{"formula": "C16H20NiO10", "sg": "P-1, no. 2", "xc": "r²SCAN+rVV10", "effective valence band density of states (300 K) [cm^-3]": 2.9e+20, "VB1–VB2 splitting in the spin channel of the VBM [eV]": 0.41, "energy offset to the valence-band maximum of the other spin channel [eV]": 0.00}
{"formula": "Cs2AgCl2F2", "sg": "Cmce, no. 64", "xc": "r²SCAN+rVV10", "effective valence band density of states (300 K) [cm^-3]": 5.6e+20, "VB1–VB2 splitting in the spin channel of the VBM [eV]": 0.00, "energy offset to the valence-band maximum of the other spin channel [eV]": 0.91}
{"formula": "Sr2UNpO6", "sg": "P2_1/c, no. 14", "xc": "r²SCAN+U", "effective valence band density of states (300 K) [cm^-3]": 1.4e+20, "VB1–VB2 splitting in the spin channel of the VBM [eV]": 0.02, "energy offset to the valence-band maximum of the other spin channel [eV]": 2.83}
{"formula": "TaSBr", "sg": "F-43m, no. 216", "xc": "DFT (r2SCAN)", "effective valence band density of states (300 K) [cm^-3]": 3.9e+20, "VB1–VB2 splitting in the spin channel of the VBM [eV]": 0.12, "energy offset to the valence-band maximum of the other spin channel [eV]": 0.52}
{"formula": "BaV(BO3)2", "sg": "R-3", "xc": "r²SCAN+U", "effective valence band density of states (300 K) [cm^-3]": 4.4e+20, "VB1–VB2 splitting in the spin channel of the VBM [eV]": 1.34, "energy offset to the valence-band maximum of the other spin channel [eV]": 0.86}
{"formula": "Mg2SnVO6", "sg": "P1, no. 1", "xc": "r²SCAN+U", "effective valence band density of states (300 K) [cm^-3]": 7.5e+20, "VB1–VB2 splitting in the spin channel of the VBM [eV]": 1.43, "energy offset to the valence-band maximum of the other spin channel [eV]": 1.47}
{"formula": "GdPtSbO6", "sg": "P312, no. 149", "xc": "DFT (r2SCAN)", "effective valence band density of states (300 K) [cm^-3]": 4e+20, "VB1–VB2 splitting in the spin channel of the VBM [eV]": 0.15, "energy offset to the valence-band maximum of the other spin channel [eV]": 0.04}
{"formula": "BaSr2Mn2Si4O14", "sg": "C2, no. 5", "xc": "r²SCAN+U", "effective valence band density of states (300 K) [cm^-3]": 1.1e+21, "VB1–VB2 splitting in the spin channel of the VBM [eV]": 0.01, "energy offset to the valence-band maximum of the other spin channel [eV]": 0.69}